We ran SevenNet-0 (machine-learned potential) on Cu₄Si₂S₄TeSe in Cm and found that its shear modulus (Hill average) is 19.72 GPa, its Young's modulus (Hill average) is 53.72 GPa, its highest zone-centre vibration of the computed cell is 492.6 cm⁻¹, its energy of mixing from Cu2SiS2Se and Cu2SiS2Te in the Imm2 structure is 2.013 meV/atom, its Poisson's ratio (Hill average) is 0.362 and its longitudinal speed of sound in a polycrystal is 4.497 km/s. When K₆O₂S in P3̄1m (external pressure of 3 GPa) is calculated with SG4, the calculated band gap is 1.17 eV. We ran r2SCAN on RuPt in Pmma and found that its volume is 14.4 Å³/atom. We ran r2SCAN on In₂GaAlO₆ in P6̄m2 and found that its volume is 11.2 Å³/atom. We ran MACE-MPA-0 (machine-learned potential) on NaSc2NbO6 in R3 and found that its shear modulus (Hill average) is 57.22 GPa, its Young's modulus (Hill average) is 147.3 GPa, its elastic constant C11 is 215.5 GPa, its elastic constant C12 is 99.45 GPa, its elastic constant C13 is 57.39 GPa and its elastic constant C33 is 187.8 GPa. When ordered Ba₀.₅Sr₀.₅Te in R3m is calculated with r2SCAN, the mean electron mass is 0.52 m_e. We ran PBEsol on Lu₂In in P6₃/mmc and found that its resistivity from phonons at 300 K (in the basal plane) is 105.3 μΩ cm, its resistivity from phonons at 300 K (along c) is 44.94 μΩ cm, its electron-phonon coupling constant λ is 0.594 and its electrons' mean free path at 300 K is 2.372 nm. We ran LDA on WHfS3Se in P3m1 (remark: doubtful: it includes the strain energy of another functional's geometry) and found that its energy of formation is -1.10 eV/atom. We ran WC on TiVW2 in F-43m and found that its volume is 15.1 Å³/atom. We ran PBEsol on Zr₄Bi₃AsSe₄ in Cm and found that its energy of formation is -0.89 eV/atom. When Sc2AlN3 in C2/c is calculated with HSE06, the calculated smallest direct gap is 2.783 eV. When ordered GaTe₀.₇₅Se₀.₂₅ in P3m1 (+1.5% shear, axes [0001] and [112̄0]) is calculated with r2SCAN+D3(BJ), the lowest optical phonon at the zone centre (negative if imaginary) is 16.34 cm⁻¹. We ran HSE06 on Cs2ZnCl2Br2 in I4/mmm and found that its lowest optical phonon at the zone centre (negative if imaginary) is -94.13 cm⁻¹. When In₂Ga₂SSe₃ in Cm is calculated with PET-OMat-S+D3(BJ) (machine-learned potential), the volume is 26.0 Å³/atom. We ran r2SCAN on Ag₂AuIn in F4̄3m and found that its density of states within about 0.2 eV of the Fermi level is 0.259 states/eV per atom, its Drude plasma energy (mean over directions) is 8.394 eV and its resistivity times mean free path, ρλ (mean over directions) is 9.698 10⁻¹⁶ Ω m². When YZr₂N₃ in I4/mmm (-0.5% equibiaxial strain in (001)) is calculated with HSE06, the volume is 12.5 Å³/atom. When Ti3Rh2CoAl3 in P-62m is calculated with optB88-vdW, the net moment is 0.05 μB/atom. We ran MACE-MPA-0 (machine-learned potential) on In₃AlP₂Sb₂ in P3m1 and found that its bulk modulus is 53 GPa. We ran HISS on Pb₂SnSe₂Te in P3̄m1 and found that its calculated smallest direct gap is 0.622 eV. When Cs₂AsBr₅ in I4mm is calculated with r2SCAN+D3(BJ), the mean electronic relative permittivity is 3.295, the long-wavelength refractive index (mean over directions) is 1.815 and the birefringence (extraordinary less ordinary index) is -0.177. When LaZn₂GaAl in Imm2 is calculated with rMS-RPBEl (remark: doubtful: it includes the strain energy of another functional's geometry), the energy of formation is -0.51 eV/atom. We ran MS-PBEl on In₄N₂PAs in Pm and found that its density of states within about 0.2 eV of the Fermi level is 0.140 states/eV per atom. We ran r2SCAN on gamma-GeSi₂N₄ (external pressure of 5 GPa) and found that its lowest optical phonon at the zone centre (negative if imaginary) is 268.8 cm⁻¹, its mean lattice thermal conductivity at 300 K is 101.2 W/(m K) and its mean lattice thermal conductivity at 300 K with a single isotope of each element is 112.6 W/(m K). When Cs₂AgRhH₆ in P3̄m1 is calculated with OFR2, the volume is 17.3 Å³/atom. When SrPbCl₄ in P4/mmm is calculated with LDA, the elastic constant C33 is 83.24 GPa, the elastic constant C44 is 10.34 GPa, the Poisson's ratio (Hill average) is 0.353, the longitudinal speed of sound in a polycrystal is 3.849 km/s, the transverse speed of sound in a polycrystal is 1.832 km/s and the elastic Debye temperature is 206.2 K. We ran PBEsol on YHOSe in P2₁/m (-1.5% equibiaxial strain in (001)) and found that its energy relative to the unstrained cell is 3.123 meV/atom and its mean in-plane stress, positive in tension is -2.067 GPa. When BaSrAg₂Zn₂ in P3̄m1 is calculated with PET-OMAD-S (machine-learned potential) (remark: without LO-TO splitting), the top optical phonon is 169 cm-1. When HfPb₂ in Cmcm is calculated with MACE-MPA-0 (machine-learned potential), the bulk modulus is 67 GPa. When Sb₄AlP₄As in I4̄m2 is calculated with r2SCAN, the density of states within about 0.2 eV of the Fermi level is 0.329 states/eV per atom. When SrCa3Ge4 in Cm (-1% uniaxial strain along [100]) is calculated with HSE12s, the density of states within about 0.2 eV of the Fermi level is 0.340 states/eV per atom, the energy relative to the unstrained cell is 0.578 meV/atom and the uniaxial stress, positive in tension is -0.752 GPa. When Sr2In2O5 in C2/m is calculated with PBEsol, the mean electron mass is 0.26 m_e. When WC-type ZrS in P6̄m2 ((101̄0) biaxial strain, ε_∥ = +2%, ε_⊥ = 0) is calculated with HSE06 (remark: without LO-TO splitting), the top optical phonon is 315 cm-1.